DFT results

Calculations on Ti2RuCoSb2 (space group #160) with DFT (r2SCAN) yield a ρ_calc of 7.688 g/cm3, an average distance from each atom to its closest neighbor of 2.554 Å, an a of 4.206 Å, a cell parameter along the c axis of 21.11 Å and an average distance from the Ru site to its 8 nearest neighbors of 2.638 Å. With DFT (PBEsol), we obtain for KIn2GaI4 (space group #10) a ρ_calc of 4.518 g/cm3, an average distance from each atom to its closest neighbor of 3.345 Å, an a of 8.306 Å, a lattice parameter b of 4.775 Å, a cell parameter along the c axis of 8.307 Å and a conventional unit-cell parameter β of 109.3 degrees. Measurements on Cu2ZnGeS4 (orthorhombic, Pmn21) find a density of 4.34 g/cm³. Calculations on Cu2ZnGeS4 (space group #40) with DFT (PBEsol) yield a ρ_calc of 4.483 g/cm3, an average distance from each atom to its closest neighbor of 2.260 Å, an a of 7.462 Å, a lattice parameter b of 7.452 Å and a cell parameter along the c axis of 10.48 Å. Calculations on MnRh2Ge4 (space group #123) with DFT (r2SCAN) yield a ρ_calc of 8.831 g/cm3, an average distance from each atom to its closest neighbor of 2.559 Å, an a of 4.230 Å, a cell parameter along the c axis of 5.793 Å and an average distance from the Ge site to its 12 nearest neighbors of 2.763 Å. With DFT (r2SCAN), we obtain for NbMnNiAl (space group #216) a ρ_calc of 7.359 g/cm3, an average distance from each atom to its closest neighbor of 2.577 Å, an a of 5.951 Å and an average distance from the Ni site to its 8 nearest neighbors of 2.577 Å. Calculations on Fr9SbAs2 (space group Immm) with hybrid DFT (HSE06) yield a ρ_calc of 6.334 g/cm3, an average distance from each atom to its closest neighbor of 3.924 Å, an a of 6.518 Å, a lattice parameter b of 9.353 Å, a cell parameter along the c axis of 19.60 Å and an average distance from the As site to its 14 nearest neighbors of 4.274 Å. Calculations on Cd6Ni (space group #148) with DFT (PBEsol) yield a ρ_calc of 9.411 g/cm3, an average distance from each atom to its closest neighbor of 2.829 Å, an a of 7.835 Å, a cell parameter along the c axis of 7.300 Å and an average distance from the Ni site to its 12 nearest neighbors of 2.929 Å. Calculations on Ni3Rh5 (space group #123) with DFT (PBEsol) yield a ρ_calc of 11.56 g/cm3, an average distance from each atom to its closest neighbor of 2.554 Å, an a of 2.641 Å, a cell parameter along the c axis of 14.22 Å and an average distance from the Ni site to its 12 nearest neighbors of 2.583 Å. When In (face-centred tetragonal, I4/mmm) is measured, the density is 7.3 g/cm³ (293 K). With DFT (r2SCAN), we obtain for hcp In a ρ_calc of 7.184 g/cm3, an average distance from each atom to its closest neighbor of 3.319 Å, an a of 3.378 Å, a cell parameter along the c axis of 5.371 Å and a shortest In–X distance (X any atom) of 3.319 Å. Calculations on MgAl2Se4 (space group #46) (C2 ordering) with hybrid DFT (HSE06) yield a ρ_calc of 3.727 g/cm3, an average distance from each atom to its closest neighbor of 2.401 Å, an a of 7.985 Å, a lattice parameter b of 8.034 Å and a cell parameter along the c axis of 10.95 Å. With hybrid DFT (HSE06), we obtain for Rb2TeCl4Br2 (space group #139) a ρ_calc of 3.284 g/cm3, an average distance from each atom to its closest neighbor of 2.848 Å, an a of 7.534 Å, a cell parameter along the c axis of 10.69 Å and an average distance from the Rb site to its 12 nearest neighbors of 3.773 Å. Calculations on NiGeO3 (space group #155) (R32 ordering, 88% unlike pairs) with hybrid DFT (HSE06) (remark: not the ground state) yield a ρ_calc of 6.321 g/cm3, an average distance from each atom to its closest neighbor of 1.916 Å, an a of 4.964 Å and a cell parameter along the c axis of 26.49 Å. Calculations on AuInSe2 (space group R-3m) with DFT (r2SCAN) yield a ρ_calc of 7.071 g/cm3, an average distance from each atom to its closest neighbor of 2.490 Å, an a of 4.074 Å, a cell parameter along the c axis of 23.02 Å and an average distance from the In site to its 6 nearest neighbors of 2.756 Å. Calculations on CdPb3S2SeTe (space group #107) with DFT (r2SCAN) yield a ρ_calc of 7.282 g/cm3, an average distance from each atom to its closest neighbor of 2.812 Å, an a of 6.074 Å, a cell parameter along the c axis of 24.84 Å and a d_avg (Cd site to first-shell neighbours) of 2.629 Å. Calculations on Fe2CoPd (space group #139) with DFT (PBEsol) yield a ρ_calc of 9.568 g/cm3, an average distance from each atom to its closest neighbor of 2.563 Å, an a of 3.660 Å, a cell parameter along the c axis of 7.180 Å and an average distance from the Pd site to its 12 nearest neighbors of 2.571 Å. Calculations on NbCo2Al (space group #123) with DFT (r2SCAN) yield a ρ_calc of 7.856 g/cm3, an average distance from each atom to its closest neighbor of 2.501 Å, an a of 2.774 Å, a cell parameter along the c axis of 6.529 Å and an average distance from the Co site to its 12 nearest neighbors of 2.628 Å. With DFT (r2SCAN), we obtain for Cs4Ge2Cl4IBr3 (space group Amm2) a ρ_calc of 3.792 g/cm3, an average distance from each atom to its closest neighbor of 3.000 Å, an a of 7.559 Å, a lattice parameter b of 7.556 Å, a cell parameter along the c axis of 18.18 Å and an average distance from the Ge site to its 6 nearest neighbors of 2.737 Å. Calculations on Sr2LiAgIn4Si2 (space group Amm2) with DFT (r2SCAN) yield a ρ_calc of 5.553 g/cm3, an average distance from each atom to its closest neighbor of 2.800 Å, an a of 6.341 Å, a lattice parameter b of 6.335 Å and a cell parameter along the c axis of 11.99 Å. With rVV10, we obtain for Nb2VReS8 (space group #44) a ρ_calc of 4.968 g/cm3, an average distance from each atom to its closest neighbor of 2.443 Å, an a of 3.267 Å, a lattice parameter b of 24.49 Å, a cell parameter along the c axis of 5.676 Å and an average distance from the Nb site to its 6 nearest neighbors of 2.481 Å. As measured, TiC (cubic, Fm-3m) has a density of 4.9 g/cm³. Calculations on zinc blende TiC with DFT (r2SCAN) yield a ρ_calc of 3.776 g/cm3, an average distance from each atom to its closest neighbor of 2.045 Å, an a of 4.722 Å and a shortest Ti–X distance (X any atom) of 2.045 Å. Calculations on Zr4IrZn3 (space group #47) with DFT (PBEsol) yield a ρ_calc of 8.870 g/cm3, an average distance from each atom to its closest neighbor of 2.835 Å, an a of 3.613 Å, a lattice parameter b of 4.426 Å, a cell parameter along the c axis of 8.820 Å and a d_avg (Zr site to first-shell neighbours) of 3.007 Å. With DFT (r2SCAN), we obtain for BaCa3O4 (space group #65) a ρ_calc of 4.237 g/cm3, an average distance from each atom to its closest neighbor of 2.455 Å, an a of 7.120 Å, a lattice parameter b of 10.03 Å, a cell parameter along the c axis of 3.528 Å and an average distance from the Ca site to its 6 nearest neighbors of 2.474 Å. Calculations on Sc4Sb2BiP (space group #164) with DFT (r2SCAN) yield a ρ_calc of 5.691 g/cm3, an average distance from each atom to its closest neighbor of 2.856 Å, an a of 4.052 Å, a cell parameter along the c axis of 13.61 Å and an average distance from the Bi site to its 6 nearest neighbors of 2.967 Å. Calculations on SnMo3S7Te (space group #156) with r2SCAN+D3(BJ) yield a ρ_calc of 5.306 g/cm3, an average distance from each atom to its closest neighbor of 2.477 Å, an a of 3.318 Å, a cell parameter along the c axis of 24.90 Å and an average distance from the Sn site to its 6 nearest neighbors of 2.519 Å.